DFT results

crystal & symmetry & functional & remark & top zone-centre optical mode [cm-1] \\
\hline
InBi2SbTe6 & Pm, #6 & MACE-MPA-0+D3(BJ) (machine-learned potential) & without LO-TO splitting & 158 \\
Cs3HF2 & Immm, #71 & SevenNet-l3i5 (machine-learned potential) & without LO-TO splitting & 560 \\
CoMoTa2 & Fm-3m, #225 & MACE-MPA-0 (machine-learned potential) & without LO-TO splitting & 230 \\
Fe3Ni2 & Immm & MEAM (force field) & doubtful: it relaxed to a cell whose proportions differ from the given one's by over 8%; without LO-TO splitting & 300 \\
LiAgCo2O4 & C2/m & PBEsol & without LO-TO splitting & 557 \\
CdGeN2 & P3m1, #156 & MACE-MPA-0 (machine-learned potential) & without LO-TO splitting & 738 \\
NbTaP4 & Cm, #8 & PET-OMat-S (machine-learned potential) & without LO-TO splitting & 388 \\
Mo2WSi6 & C222, #21 & PBEsol & without LO-TO splitting & 422 \\
InBP2 & R3m, #160 & PET-OMat-S (machine-learned potential) & without LO-TO splitting & 701 \\
PdPtGe2 & Pmc21, #26 & PET-OMat-S (machine-learned potential) & without LO-TO splitting & 233 \\
NbTaAsP & P3m1, #156 & PBE & without LO-TO splitting & 360 \\
Sn2HfS6 & R-3, #148 & PET-OMat-S+D3(BJ) (machine-learned potential) & without LO-TO splitting & 326 \\
CoIrGeSi & P21, #4 & PET-OMat-S (machine-learned potential) & without LO-TO splitting & 417 \\
TiZrHf2S8 & C2/m, #12 & MACE-MPA-0+D3(BJ) (machine-learned potential) & without LO-TO splitting & 339 \\
FeCoNi2 & Pmmm & EAM (force field) & without LO-TO splitting & 311 \\
In4Cu & Ccce, #68 & PBEsol & without LO-TO splitting & 173 \\